Simulation summary

A neutral O vacancy defect (site 5 of 6) in monoclinic MgZn5O6 in Cm (periodic cell with 36 atoms) was studied in HSE06@PBE, where its calculated widest gap near the Fermi level equals 2.836 eV and its calculated gap between filled and empty levels equals 2.836 eV. A neutral Te vacancy defect (next to 3 Bi and 3 Sb) in triclinic BiSbTe3 in P-1 (periodic cell with 30 atoms) was studied in PBEsol+D3(BJ), where its calculated widest gap near the Fermi level equals 0.206 eV and its calculated gap between filled and empty levels equals 0.206 eV. Within GFN1-xTB (tight binding), As substituting for S (site 3 of 3) in WMo3S3Se5 in P3m1 (1 in 9) (remark: doubtful: it relaxed to a cell whose proportions differ from the given one's by over 8%) is found to have a calculated widest gap near the Fermi level of 0.584 eV and a calculated gap between filled and empty levels of 0.000 eV. Within PBEsol0, ZrGeO4 in I41/a is found to have a calculated widest gap near the Fermi level of 6.500 eV and a calculated gap between filled and empty levels of 6.500 eV.